| Formula | Symmetry | Method | Result |
|---|---|---|---|
| Hg2BiSbO6 | R-3 | GGA-PBEsol | average electron effective mass 0.56 mₑ |
| Sc6CuAuAl4 | I4/mmm | GGA-PBEsol | mean atomic volume 18.5 Å3/atom |